Simulation summary

compound; symmetry; system; theory; result
In2GaN3; P-3m1; +2% biaxial strain in the (0001) plane, other dimensions held; DFT-PBEsol; "strain-induced change in total energy 12.48 meV per atom; mean in-plane stress (negative in compression) 8.558 GPa"
rock-salt AlN; -; +1.6% uniaxial deformation along [111]; PET-OMAD-S (machine-learned potential); "strain-induced change in total energy 4.121 meV per atom; uniaxial stress (tension positive) 9.901 GPa"
ordered In0.25Ga0.75P0.75Sb0.25; #160; (0001) biaxial strain, ε∥ = +1%, ε⊥ = 0; r2SCAN+SOC; "strain-induced change in total energy 2.477 meV per atom; mean in-plane stress (negative in compression) 1.635 GPa"
C54 TiGe2; Fddd; +1% biaxial strain in the (001) plane; PET-MAD-S 1.6 (machine-learned potential); "strain-induced change in total energy 1.311 meV per atom; mean in-plane stress (negative in compression) 1.335 GPa"
gamma-Si3N4; -; sheared by +1.8% between the [001] and [110] axes; DFT (r2SCAN); "strain-induced change in total energy 2.998 meV per atom; shearing stress 6.468 GPa"
MgAl2O4 spinel; #227; -1.5% uniaxial deformation along [111]; DFT (r2SCAN); "strain-induced change in total energy 2.637 meV per atom; uniaxial stress (tension positive) -5.655 GPa"
SrPtGe3; #107; +3.6% uniaxial deformation along [001]; PET-MAD-S 1.6 (machine-learned potential); "strain-induced change in total energy 7.797 meV per atom; uniaxial stress (tension positive) 3.358 GPa"
ordered Sc0.5In0.5N; #160; (0001) plane strained biaxially by -1.5%; DFT (r2SCAN); "strain-induced change in total energy 6.381 meV per atom; mean in-plane stress (negative in compression) -4.380 GPa"
Al3As2Sb; #156; (0001) plane strained biaxially by +1%; PBEsol+D3; "strain-induced change in total energy 2.179 meV per atom; mean in-plane stress (negative in compression) 1.369 GPa"
Pt; -; (110) plane strained biaxially by +0.5%; EAM (force field); "strain-induced change in total energy 0.717 meV per atom; mean in-plane stress (negative in compression) 1.531 GPa"
HgBeZn2S2Se2; P2; +3% shear strain between [001] and [010]; DFT-PBEsol; "strain-induced change in total energy 2.279 meV per atom; shearing stress 1.178 GPa"
Pb3SnSeTe3; #123; (001) plane strained biaxially by +2%; PET-OMat-S (machine-learned potential); "strain-induced change in total energy 8.079 meV per atom; mean in-plane stress (negative in compression) 1.842 GPa"